Computed values

- CoCu₃Sn₄ (P3̄m1, no. 164): MVS computed E_g 0.00 eV
- C₁₆H₂₄Cl₂N₂O₄ (P1̄, no. 2), -2% (001) biaxial strain: r2SCAN+D3(BJ)-ATM computed E_g 1.81 eV